PBE+D3(BJ) gives the 3C-silicon carbide(110) surface (7.7 Å film with H-terminated surfaces) a valence band maximum below the vacuum level of 5.12 eV.
PBEsol+D3 gives Si3Ge3N8 in Cc a calculated widest DOS gap near the Fermi level E_F of 3.643 eV and a calculated occupied-unoccupied gap of 3.643 eV.
DFT (PBEsol) gives Hf2TiC3 in Immm, No. 71 a density of states within about 0.2 eV of the Fermi energy of 0.147 states/eV per atom.
PW91 predicts that a neutral native oxygen interstitial in La2Si3O9 in P63/m, No. 176 (supercell size: 28 atoms) has a calculated widest DOS gap near the Fermi level E_F of 4.479 eV and a calculated occupied-unoccupied gap of 4.479 eV.